Computed values

r²SCAN+U gives BiVO3 (space group P21/c) a magnetic moment of 0.0 μB/atom.